Simulation summary

Calculations on V3TiC2 (space group P3m1) (on the lattice of TiTa3C2) with PBEsol+SOC yield a mean density of states in a window of roughly ±0.2 eV centred on EF of 1.051 states/eV per atom, a maximum site-projected spin moment of 0.423 μB and a maximum absolute local orbital moment of 0.008 μB.

Calculations on AuRu2Y3 (space group P4/mmm) (+3% uniaxial strain along [100]) with PBEsol yield a frequency of the lowest Γ-point optical mode (negative values denote imaginary frequencies) of 58.24 cm⁻¹.

With HSE06, we obtain for InZr4O2Se (space group P-6m2) a calculated band gap Eg of 0.00 eV.

With PET-MAD-S 1.6 (machine-learned potential), we obtain for SnNaAs (space group P3m1) a Hill shear modulus of 18.55 GPa, a Young's modulus (Voigt–Reuss–Hill average) of 46.76 GPa, an elastic tensor component C11 of 71.83 GPa, an elastic tensor component C12 of 22.16 GPa, an elastic tensor component C13 of 16.64 GPa and an elastic tensor component C33 of 46.39 GPa.

Calculations on CaMgO2 (space group P4/nmm) with PBEsol yield a mean atomic volume of 12.6 Å³ per atom.

Calculations on In2La2SiGe3 (space group P3m1) with PBEsol yield a mean density of states in a window of roughly ±0.4 eV centred on EF of 0.373 states/eV per atom, a Hill shear modulus of 29.69 GPa, a Young's modulus (Voigt–Reuss–Hill average) of 77.65 GPa, a highest Γ-point phonon frequency of the simulation cell of 239.7 cm⁻¹, a LaInSi2–LaInGe2 mixing energy (P-3m1 endmembers as reference) of -6.981 meV per atom and a Hill-averaged Poisson ratio of 0.308.

With r2SCAN, we obtain for Ir2Ru (space group Cmcm) an intrinsic resistivity at 300 K of 10.7 uOhm cm.

Calculations on AsH (space group Ama2) with PET-OMat-S+D3(BJ) (machine-learned potential) (remark: doubtful: it relaxed to a cell whose proportions differ from the given one's by over 8%; without LO-TO splitting) yield a maximum zone-center phonon frequency (no LO-TO splitting) of 2065 cm⁻¹.